1. rhombohedral LaAlO3 (R-3c), interstitial Ge, in the lowest form on its migration path: DFT-PBEsol (remark: rough, as the host's stress is far from linear; a rival form or path lies close; not checked against measurements) trace of the relaxation volume tensor for q = +4, E_F at the VBM 22.5 Å³, relaxation volume at charge +4, Fermi level at the bottom of the conduction band 17.8 Å³
2. iridium silicide IrSi (Pnma, no. 62), Ar interstitial migration, on the way Ar takes a site of Si and pushes that atom out, at the highest saddle for diffusion within the (001) plane, Ar next to 3 Ir and 3 Si, host Ir/Si displaced off the lattice sites: DFT-r2SCAN (remark: rough, from a coarse k-mesh) relaxation volume 29.4 Å³
3. HfSiO4 (I41/amd), F on O's site next to La on Hf's site, in its lowest form at each charge: DFT-HSE06 (remark: not checked against measurements) trace of the relaxation volume tensor for q = +1, E_F at the VBM 18.4 Å³, relaxation volume at charge +1, Fermi level at the bottom of the conduction band 22.4 Å³
4. β-Ga2O3, Fe_Ga–Ca_Ga complex, in its lowest form at each charge: DFT-HSE06 (remark: not checked against measurements) trace of the relaxation volume tensor for q = -1, E_F at the VBM 14.7 Å³, relaxation volume at charge -1, Fermi level at the bottom of the conduction band 7.2 Å³
5. 4H-SiC (P63mc), Ga on Si's site next to interstitial O, in its lowest form at each charge: DFT-r2SCAN (remark: not checked against measurements) trace of the relaxation volume tensor for q = +1, E_F at the VBM 14.1 Å³, relaxation volume at charge +1, Fermi level at the bottom of the conduction band 14.5 Å³, dΔE_f/dε for (001) in-plane biaxial strain (positive in tension), q = +1, ε_F = 0 at the VBM -322 meV/%, rate of change of the formation energy with uniaxial-stress tensile strain along [100], q = +1, Fermi energy at the valence band edge, lowest value over orientations -144 meV/%, upper limit over orientations of the formation energy vs. tensile strain slope, uniaxial stress along [100], charge +1, Fermi energy at the valence band edge -99 meV/%
6. theta-Al2O3, point defect Ni_i, in the lowest form on its migration path: DFT-PBEsol (remark: a rival form or path lies close; not checked against measurements) trace of the relaxation volume tensor for q = +2, E_F at the VBM 11.6 Å³, relaxation volume at charge +2, Fermi level at the bottom of the conduction band 26.0 Å³
7. wurtzite GaN (P63mc), As on N's site next to Cd on Ga's site, in its lowest form at each charge: DFT-r2SCAN (remark: the pair may not be bound; not checked against measurements) trace of the relaxation volume tensor for q = -1, E_F at the VBM 25.1 Å³, relaxation volume at charge -1, Fermi level at the bottom of the conduction band 19.4 Å³, dΔE_f/dε for (001) in-plane biaxial strain (positive in tension), q = -1, ε_F = 0 at the VBM -488 meV/%, strain derivative of the defect formation energy under uniaxial tension along [100], charge state -1, Fermi level at the VBM -165 meV/%
8. zinc-blende InP (F-43m), Hf on In's site, in its lowest form at each charge: DD-r2SCAN trace of the relaxation volume tensor for q = +1, E_F at the VBM 2.3 Å³, relaxation volume at charge +1, Fermi level at the bottom of the conduction band 16.4 Å³, dΔE_f/dε for (001) in-plane biaxial strain (positive in tension), q = +1, ε_F = 0 at the VBM -9 meV/%, strain derivative of the defect formation energy under uniaxial tension along [110], charge state +1, Fermi level at the VBM -5 meV/%
9. C (Fd-3m, no. 227), Ge_C–B_C complex, in its lowest form at each charge: DD-r2SCAN (remark: the pair may not be bound) trace of the relaxation volume tensor for q = -1, E_F at the VBM 12.5 Å³, relaxation volume at charge -1, Fermi level at the bottom of the conduction band 11.7 Å³, dΔE_f/dε for (001) in-plane biaxial strain (positive in tension), q = -1, ε_F = 0 at the VBM -655 meV/%, rate of change of the formation energy with uniaxial-stress tensile strain along [110], q = -1, Fermi energy at the valence band edge, lowest value over orientations -325 meV/%, upper limit over orientations of the formation energy vs. tensile strain slope, uniaxial stress along [110], charge -1, Fermi energy at the valence band edge -323 meV/%
10. α-quartz SiO2 (P3221, no. 154), Mg_Si–As_Si complex, in its lowest form at each charge: DFT-r2SCAN (remark: not checked against measurements) trace of the relaxation volume tensor for q = -1, E_F at the VBM 13.5 Å³, relaxation volume at charge -1, Fermi level at the bottom of the conduction band -1.4 Å³, dΔE_f/dε for (001) in-plane biaxial strain (positive in tension), q = -1, ε_F = 0 at the VBM -68 meV/%, rate of change of the formation energy with uniaxial-stress tensile strain along [100], q = -1, Fermi energy at the valence band edge, lowest value over orientations -55 meV/%, upper limit over orientations of the formation energy vs. tensile strain slope, uniaxial stress along [100], charge -1, Fermi energy at the valence band edge 15 meV/%
11. Nb (Im-3m), vanadium (V, which isn't a vacancy) on Nb's site next to a vacancy of Nb, in the lowest form on its migration path: RPBE (remark: the same calculation in PBEsol missed its lab check) relaxation volume -12.4 Å³
12. ferroelectric orthorhombic HfO2, Ta_Hf–Si_Hf complex, in its lowest form at each charge: DFT-HSE06 (remark: not checked against measurements) trace of the relaxation volume tensor for q = -2, E_F at the VBM 6.4 Å³, relaxation volume at charge -2, Fermi level at the bottom of the conduction band 3.6 Å³
13. monoclinic ZrO2 (P21/c), Cl on O's site next to Nb on Zr's site, in its lowest form at each charge: DD-r2SCAN (remark: not checked against measurements) trace of the relaxation volume tensor for q = -1, E_F at the VBM 5.4 Å³, relaxation volume at charge -1, Fermi level at the bottom of the conduction band 5.1 Å³
14. Ti5Si3 (P63/mcm), interstitial Cl, most stable site, Cl next to 6 Ti: DFT-r2SCAN (remark: rough, from a coarse k-mesh) relaxation volume 9.9 Å³
15. zinc-blende GaAs, Sn_Ga–N_As complex, in its lowest form at each charge: DFT-r2SCAN (remark: the pair may not be bound) trace of the relaxation volume tensor for q = +1, E_F at the VBM -16.1 Å³, relaxation volume at charge +1, Fermi level at the bottom of the conduction band 1.6 Å³, dΔE_f/dε for (001) in-plane biaxial strain (positive in tension), q = +1, ε_F = 0 at the VBM 83 meV/%, rate of change of the formation energy with uniaxial-stress tensile strain along [110], q = +1, Fermi energy at the valence band edge, lowest value over orientations 38 meV/%, upper limit over orientations of the formation energy vs. tensile strain slope, uniaxial stress along [110], charge +1, Fermi energy at the valence band edge 44 meV/%
16. cobalt silicide CoSi2 (Fm-3m, no. 225), one excess C atom, having taken the site of one Co, which it pushed off: DFT-r2SCAN (remark: another form may be the real one; probably only metastable against splitting into two defects) ΔV_rel, 192-site supercell 2.1 Å³, nearest defect atom–Si distance 1.99 Å, Bader charge on the C point-defect atom -2.50 e
17. cassiterite (SnO2), point defect Hf_i, in the lowest form on its migration path: DFT-r2SCAN (remark: not checked against measurements) trace of the relaxation volume tensor for q = +4, E_F at the VBM 17.0 Å³, relaxation volume at charge +4, Fermi level at the bottom of the conduction band 51.3 Å³
18. wurtzite ZnO, point defect Os_Zn, in its lowest form at each charge: HSEsol (remark: not checked against measurements) trace of the relaxation volume tensor for q = +3, E_F at the VBM 17.0 Å³, relaxation volume at charge +3, Fermi level at the bottom of the conduction band 24.0 Å³, dΔE_f/dε for (001) in-plane biaxial strain (positive in tension), q = +3, ε_F = 0 at the VBM -262 meV/%, rate of change of the formation energy with uniaxial-stress tensile strain along [100], q = +3, Fermi energy at the valence band edge, lowest value over orientations -73 meV/%, upper limit over orientations of the formation energy vs. tensile strain slope, uniaxial stress along [100], charge +3, Fermi energy at the valence band edge -70 meV/%
19. HfZrO4 (Pc), Al on Hf's site next to Si on Hf's site, an ordered alloy, in its lowest form at each charge: DFT-HSE06 (remark: not checked against measurements) trace of the relaxation volume tensor for q = -1, E_F at the VBM 1.4 Å³, relaxation volume at charge -1, Fermi level at the bottom of the conduction band -0.3 Å³, dΔE_f/dε for (001) in-plane biaxial strain (positive in tension), q = -1, ε_F = 0 at the VBM -98 meV/%, strain derivative of the defect formation energy under uniaxial tension along [100], charge state -1, Fermi level at the VBM -86 meV/%
20. cubic Sc2O3 (Ia-3), La on Sc's site next to a vacancy of Sc, in the lowest form on its migration path: DFT-PBEsol (remark: a rival form or path lies close; not checked against measurements) trace of the relaxation volume tensor for q = -3, E_F at the VBM 23.1 Å³, relaxation volume at charge -3, Fermi level at the bottom of the conduction band 20.2 Å³
21. cubic BAs (F-43m, no. 216), point defect Ni_B, in its lowest form at each charge: DFT-r2SCAN (remark: not checked against measurements) relaxation volume ΔV_rel of the 0 charge state 10.2 Å³, strain derivative of the formation energy in charge state 0 under tensile biaxial strain in the (001) plane -138 meV/%, strain coefficient of the formation energy for uniaxial stress along [110], tension positive, charge state q = 0 -68 meV/%
22. sinoite (Si2N2O), N_O–C_N complex, in its lowest form at each charge: DD-r2SCAN (remark: not checked against measurements) relaxation volume ΔV_rel of the 0 charge state -0.1 Å³, strain derivative of the formation energy in charge state 0 under tensile biaxial strain in the (001) plane 92 meV/%, strain coefficient of the formation energy for uniaxial stress along [100], tension positive, charge state q = 0 113 meV/%
23. cubic Y2O3 (Ia-3, no. 206), Zr_Y–F_O complex, in its lowest form at each charge: DFT-HSE06 (remark: not checked against measurements) trace of the relaxation volume tensor for q = +1, E_F at the VBM -2.2 Å³, relaxation volume at charge +1, Fermi level at the bottom of the conduction band 2.4 Å³
24. wurtzite BeO (P63mc), interstitial Ag, in the lowest form on its migration path: DFT-r2SCAN (remark: a rival form or path lies close; not checked against measurements) relaxation volume ΔV_rel of the 0 charge state 24.7 Å³